When the reaction Ir(EtCp)(chd)(g) + 69/2 N2O(g) → Ir(s) + 13 CO2(g) + 69/2 N2(g) + 17/2 H2O(g) (chd: 1,3-cyclohexadiene) is calculated with r2SCAN+rVV10//rev-vdW-DF2 (remark: this method missed its lab check, putting depositions too far uphill), the electronic contribution to the reaction energy is -85.64 eV, the ΔG_rxn (200 °C, each gas at 1 bar) is -102.01 eV, the ΔG_rxn (300 °C, each gas at 1 bar) is -105.09 eV and the ΔG_rxn (400 °C, each gas at 1 bar) is -108.24 eV.
When the reaction Hf(NMe2)4 → Hf(NMe2)3* + NMe2* (Hf(NMe2)4 = tetrakis(dimethylamido)hafnium) at a full inhibitor layer of benzenethiol (bound by PhSH → C6H5* + S* + ½ H2; 1.9 per nm²) on clean Ru(0001) (1.57 nm² cell, gas at 10 Pa) is calculated with transition-state theory on r2SCAN+rVV10 (remark: not checked against measurements; an unconfirmed saddle; the inhibitors move aside, over an unknown barrier; with estimated vibrations), the log10 of the prefactor of the reaction from the adsorbed state in s⁻¹ at 250 °C is 8.6 and the base-10 logarithm of the unimolecular rate constant from the adsorbed state in s⁻¹ at 250 °C is -12.3.
We ran transition-state theory on RPBE//r2SCAN+rVV10 on the reaction O-SiCl3* + H → O-SiCl2* + HCl (ligand's removal by a hydrogen atom; following O-H* + SiCl4 → O-SiCl3* + HCl; the grafted Si is bonded to one O of the surface) on α-cristobalite SiO2(101) with 4.9 single silanols per nm² (1.63 nm² cell) (remark: not checked against measurements) and found that its decadic logarithm of the rate per available site in 1/s, from the gas phase over the barrier, at 1 Torr and 100 °C is -1.7, its decadic logarithm of the rate per available site in 1/s, from the gas phase over the barrier, at 1 Torr and 200 °C is -0.2, its decadic logarithm of the rate per available site in 1/s, from the gas phase over the barrier, at 1 Torr and 300 °C is 0.9 and its decadic logarithm of the rate per available site in 1/s, from the gas phase over the barrier, at 1 Torr and 400 °C is 1.6.
When an O atom (bonded to 3 In and 1 Zn; 3.75 Å from the defect) at an O vacancy holding one H (charge +1; as H on metal; the missing O was bonded to 1 In, 1 Ga and 2 Zn; nearest metals Zn at 1.7 Å, Zn at 1.9 Å, Ga at 2.2 Å, In at 2.5 Å and Zn at 3.1 Å) in underdense amorphous InGaZnO4 of density 4.75 g/cm³ is calculated with HSE06 on r2SCAN geometries (remark: such values missed their lab check; a learned potential made the glass; the sign means little, as η is near 1), the ¹⁷O quadrupolar coupling constant C_Q is 2.93 MHz.